formula  case  method  remark  quadrupole coupling eQVzz/h of ⁹¹Zr [MHz]
monoclinic zirconia  defect pair of fluorine at an interstitial site and hydrogen at an interstitial site (F_i–H_i), charge -1, spin 1/2, about C1 symmetry, nucleus: Zr with 7 O at 2.06 to 2.28 Å, 3.34 Å from the atom with the most spin  r²SCAN on HSE06 geometries  not checked against measurements; this charge is never the stable one  -21.0